Calculated properties

Formula; Symmetry; Case; Method; Remark; Result
GeF₂ (germanium(II) fluoride); Pnma; ε = +3% along [010], all other strain components zero; rev-vdW-DF2; -; "energy relative to the unstrained cell 1.048 meV/atom; uniaxial stress, positive in tension 1.276 GPa"
Se2 Sn3 Te1; P3̄m1; (0001) in-plane biaxial strain of +1.5%, no out-of-plane cell relaxation; DFT-PBE; -; "energy relative to the unstrained cell 4.127 meV/atom; mean in-plane stress, positive in tension 1.474 GPa"
Ge1 Si7 Ti4; C2; -1.2% axial strain in the [001] direction; PET-OMat-S (machine-learned potential); -; "energy relative to the unstrained cell 2.113 meV/atom; uniaxial stress, positive in tension -4.087 GPa"
In2 N3 Sc1; Cmc2₁; ε = +1% along [001], all other strain components zero; DFT-r2SCAN; -; "energy relative to the unstrained cell 0.759 meV/atom; uniaxial stress, positive in tension 1.907 GPa"
α-Si3N4; P31c; -0.8% biaxial strain in the (0001) plane; DFT-PBEsol; -; "energy relative to the unstrained cell 2.044 meV/atom; mean in-plane stress, positive in tension -3.832 GPa"
As1 K4 P1 Zn1; R3m; -1.5% axial strain in the [112̄0] direction; MACE-MPA-0 (machine-learned potential); -; "energy relative to the unstrained cell 0.613 meV/atom; uniaxial stress, positive in tension -0.366 GPa"
ScAlO3; C2/m; -0.75% biaxial strain in the (001) plane; PET-OMAD-S (machine-learned potential); -; "energy relative to the unstrained cell 1.231 meV/atom; mean in-plane stress, positive in tension -2.516 GPa"
Co1 Ir1 Ni2 Si4; Pm; under biaxial strain of +2.4% in the (001) plane; GFN1-xTB (tight binding); doubtful: it relaxed to a cell whose proportions differ from the given one's by over 8%; "energy relative to the unstrained cell 9.172 meV/atom; mean in-plane stress, positive in tension 4.102 GPa"
Ge1 Mg4 Si1; R3̄m; under biaxial strain of -0.8% in the (0001) plane; PET-MAD-S 1.6 (machine-learned potential); -; "energy relative to the unstrained cell 1.179 meV/atom; mean in-plane stress, positive in tension -1.125 GPa"
Hf2 Mg1 O5; Cmcm; under biaxial strain of +0.5% in the (010) plane; DFT-PBEsol; -; "energy relative to the unstrained cell 0.458 meV/atom; mean in-plane stress, positive in tension 1.337 GPa"
LaYSc2O6; P-3m1; +1.5% biaxial strain in the (0001) plane; DFT (LDA); -; "energy relative to the unstrained cell 4.478 meV/atom; mean in-plane stress, positive in tension 3.550 GPa"
CdSiSeTe2; R3m; -2.4% biaxial strain in the (0001) plane; rVV10; -; "energy relative to the unstrained cell 8.726 meV/atom; mean in-plane stress, positive in tension -2.280 GPa"
zircon-type hafnium orthosilicate; -; [110], [001] shear strain component = +1.5%; PET-OMAD-S (machine-learned potential); -; "energy relative to the unstrained cell 0.806 meV/atom; shear stress 1.616 GPa"
ZB indium(III) phosphide; -; [110], [001] shear strain component = +3.6%; revPBE; -; "energy relative to the unstrained cell 4.421 meV/atom; shear stress 1.456 GPa"
Fe2 Ni3 Pt3; Pmm2; (001) in-plane biaxial strain of +2.4%, no out-of-plane cell relaxation; EAM (force field); -; "energy relative to the unstrained cell 17.25 meV/atom; mean in-plane stress, positive in tension 8.958 GPa"
Ba2 O6 Sn1 Zr1; P4/mmm; under biaxial strain of -1.5% in the (100) plane; rigid-ion Morse (force field); -; "energy relative to the unstrained cell 7.745 meV/atom; mean in-plane stress, positive in tension -5.938 GPa"
Cu1 Ga4 Ru1; Pmmm; under biaxial strain of +1.5% in the (001) plane; MACE-MPA-0 (machine-learned potential); -; "energy relative to the unstrained cell 3.082 meV/atom; mean in-plane stress, positive in tension 2.013 GPa"
Co2 Fe1 Mn1 Ni4; Pmm2; (001) in-plane biaxial strain of +2.25%, no out-of-plane cell relaxation; DFT-PBEsol; doubtful; energy relative to the unstrained cell 13.26 meV/atom
Cd2V2O7; C2/m; -1.2% biaxial strain in the (001) plane; PET-MAD-S 1.6 (machine-learned potential); -; "energy relative to the unstrained cell 1.052 meV/atom; mean in-plane stress, positive in tension -1.040 GPa"
La2InAl2Sb; Imm2; -3% biaxial strain in the (001) plane; DFT-PBE; -; "energy relative to the unstrained cell 14.73 meV/atom; mean in-plane stress, positive in tension -2.914 GPa"
Cd1 Hg1 S2; P3m1; +1% axial strain in the [0001] direction; DFT-PBE; -; "energy relative to the unstrained cell 0.494 meV/atom; uniaxial stress, positive in tension 0.592 GPa"
Cd1 Mg3 O6 Zn2; P3m1; +0.5% axial strain in the [112̄0] direction; SevenNet-l3i5 (machine-learned potential); -; "energy relative to the unstrained cell 0.101 meV/atom; uniaxial stress, positive in tension 0.504 GPa"
rock-salt NaCl; Fm-3m; +2% uniaxial strain along [001], other dimensions held; DFT (LDA); -; "energy relative to the unstrained cell 1.731 meV/atom; uniaxial stress, positive in tension 1.281 GPa"
HfTiO₄ (hafnium titanate); I4̄m2; under biaxial strain of -0.75% in the (001) plane; DFT-PBE; -; "energy relative to the unstrained cell 1.310 meV/atom; mean in-plane stress, positive in tension -2.012 GPa"